First-principles data

We ran optB88-vdW on SrAg2Al3 [P6/mmm] and found that its density of states within about 0.2 eV of the Fermi energy is 0.312 states/eV per atom.
We ran r²SCAN on Sn2As2Te5 [Cm] (remark: doubtful) and found that its density of states within about 0.2 eV of the Fermi energy is 0.179 states/eV per atom.